Q: What does HSE06 on r2SCAN+rVV10 geometries give for an isolated slab with 6 metal-atom layers built from bulk ferroelectric Pca21 HfO2 in the (100) orientation (unpassivated film, lattice optimized in the film plane, pre-relaxation areas, c is the polar axis) (remark: not checked against measurements; the film left that phase as it relaxed, and what it became depends on the search)?
A: The slab energy in excess of the bulk crystal divided by the total area of both surfaces is 1.094 J/m2, the ΔE vs. bulk monoclinic (P21/c) is 360.0 meV per cation and the absolute difference in E_vac between the top and bottom surfaces is 0.00 eV.